Calculated properties

## YSi(111) [Cmcm] on a TeO₂(101) [P4₁2₁2] substrate
r2SCAN+rVV10 results
shortest distance across the interface: 1.70 Å
interface dipole potential: -0.638 eV

## P63/mmc ZrNi3(10-10) on Fm-3m PbSe(100), fit 3
r2SCAN+rVV10 results
shortest distance across the interface: 2.31 Å
interface dipole potential: -0.180 eV

## IrSi(010) [Pnma] on a CaCd₂P₂(101̄1) [P3̄m1] substrate
r2SCAN+rVV10 results
shortest distance across the interface: 2.16 Å
interface dipole potential: 1.66 eV

## Y₃Ge₄(001) [Cmcm] on a CaTiO₃(001) [Pnma] substrate
r2SCAN+rVV10 results
shortest distance across the interface: 2.11 Å
interface dipole potential: -0.729 eV

## Fm-3m Al(100) on P4/nmm WO3(001)
r2SCAN+rVV10 results
shortest distance across the interface: 1.77 Å
interface dipole potential: -1.52 eV

## Pd(100) [Fm3̄m] on a PbTiO₃(100) [Pm3̄m] substrate
r2SCAN+rVV10 results
shortest distance across the interface: 2.13 Å
interface dipole potential: 0.818 eV

## Al(100) [Fm3̄m] on an AgYTe₂(001) [P4̄2₁m] substrate
r2SCAN+rVV10 results
shortest distance across the interface: 2.83 Å
interface dipole potential: 0.133 eV

## ZrN(100) [Fm3̄m] on a Te₂SO₇(010) [Pmn2₁] substrate
r2SCAN+rVV10 results
shortest distance across the interface: 2.14 Å
interface dipole potential: -4.10 eV